compound, symmetry, theory, result
Sr9Lu3ScGa2O18, P-3c1, DFT-HSE06, calculated E_g^SOC 5.19 eV
Cu2HgZn3Al2Te8, "C2, no. 5", DFT-HSE06, calculated E_g^SOC 1.53 eV
Cd15PbGe8Si8P32, "P-4, no. 81", DFT-HSE06, calculated E_g^SOC 0.97 eV; theoretical density 4.34 g/cm3; energy relative to competing phases 22 meV atom⁻¹
La8Pd9Se12, "I-42d, no. 122", DFT-HSE06, calculated E_g^SOC 1.93 eV
Cs23AlTh12Se36, "Cm, no. 8", HSEsol, calculated E_g^SOC 2.06 eV; theoretical density 5.45 g/cm3; energy relative to competing phases 32 meV atom⁻¹
Ca6C9H9I2Br10, "P-3, no. 147", DFT-HSE06, calculated E_g^SOC 3.24 eV
CuZn10GaS12, "Cm, no. 8", r2SCANh, calculated E_g^SOC 2.05 eV; theoretical density 4.16 g/cm3; energy relative to competing phases 23 meV atom⁻¹
Mg8Be8PbSn15P32, "P-4, no. 81", r2SCANh, calculated E_g^SOC 1.91 eV; energy relative to competing phases 44 meV atom⁻¹
Na4Bi3TaO12, "R-3, no. 148", DFT-HSE06, calculated E_g^SOC 2.84 eV
Cu4Mg8Al3SiSe16, P1, r2SCANh, calculated E_g^SOC 1.83 eV; theoretical density 3.97 g/cm3; energy relative to competing phases 60 meV atom⁻¹
BaMg3CrO4(PO4)2, "P-3, no. 147", DFT-HSE06, calculated E_g^SOC 4.10 eV
K6MnSb5S12, C2, DFT-HSE06, calculated E_g^SOC 1.02 eV